Task: estimate the r2SCAN result for a Ni-for-Nb substitution (7-fold site) in Nb5Se4 (No. 87) (sublattice concentration 1/15).
Answer: a 9.872 Å, c lattice constant 3.490 Å, average bond length at the dopant site (7 nearest neighbors) 2.715 Å and relative variation of the volume per atom -0.253 %

Q: What does HSE06 give for C substituting for O (site 2 of 3) in thortveitite-type In2Ge2O7 (C2/m) (7.14% C)?
A: The a is 6.674 Å, the lattice parameter b is 8.776 Å, the c lattice constant is 5.054 Å, the mean shortest interatomic distance from the doping site is 1.880 Å and the relative variation of the volume per atom is 1.745 %.

Q: What does r2SCAN give for a Mg-for-Mn substitution in VMnFeCo (No. 216) (sublattice concentration 1/8) (remark: doubtful)?
A: The a is 5.844 Å, the average bond length at the dopant site (8 nearest neighbors) is 2.593 Å and the relative variation of the volume per atom is 1.146 %.

Q: What does HSE06 give for a Ge-for-Si substitution in BaSiO3 (No. 19) (doped with 12.5% germanium)?
A: The a is 4.587 Å, the lattice parameter b is 5.644 Å, the c lattice constant is 12.60 Å, the average bond length at the dopant site (4 nearest neighbors) is 1.751 Å and the relative variation of the volume per atom is 0.791 %.

Task: estimate the r2SCAN result for a Cu-for-Co substitution (6-fold site) in Co2Al5 (No. 194) (sublattice concentration 1/8).
Answer: a 7.664 Å, c lattice constant 7.484 Å, average bond length at the dopant site (6 nearest neighbors) 2.374 Å and relative variation of the volume per atom 0.853 %

Q: What does r2SCAN give for a Zr-for-La substitution in LiLa2O3H (No. 71) (doped with 25% zirconium)?
A: The a is 3.545 Å, the lattice parameter b is 3.779 Å, the c lattice constant is 12.72 Å, the average bond length at the dopant site (9 nearest neighbors) is 2.463 Å and the relative variation of the volume per atom is -1.873 %.

Q: What does r2SCAN give for TiPd2Zn (No. 139)?
A: The a is 3.954 Å and the c lattice constant is 7.436 Å.

Q: What does r2SCAN give for a Sc-for-Ta substitution in TaW3 (No. 123) (sublattice concentration 1/8)?
A: The a is 4.520 Å, the c lattice constant is 3.198 Å, the average bond length at the dopant site (8 nearest neighbors) is 2.795 Å and the relative variation of the volume per atom is 0.155 %.

Task: estimate the r2SCAN result for Zr3Ti2Zn (P4/mmm).
Answer: a 3.120 Å, c lattice constant 12.21 Å, volumetric mass density 6.074 g cm⁻³, mean nearest-neighbour (NN) spacing 2.980 Å and smallest interatomic separation 2.928 Å

Task: estimate the r2SCAN result for Al5P2As2Sb (No. 8).
Answer: a 6.967 Å, lattice parameter b 4.023 Å and c lattice constant 16.64 Å

Task: estimate the r2SCAN result for a Ta-for-W substitution in MoWO6 (No. 99) (sublattice concentration 1/4).
Answer: a 5.323 Å, c lattice constant 4.007 Å, average bond length at the dopant site (5 nearest neighbors) 1.936 Å and relative variation of the volume per atom 0.882 %

Q: What does r2SCAN give for a Sb-for-Bi substitution in Cu2BiO4 (No. 15) (sublattice concentration 1/4)?
A: The a is 7.982 Å, the lattice parameter b is 9.715 Å, the c lattice constant is 5.703 Å, the average bond length at the dopant site (8 nearest neighbors) is 2.180 Å and the relative variation of the volume per atom is -3.441 %.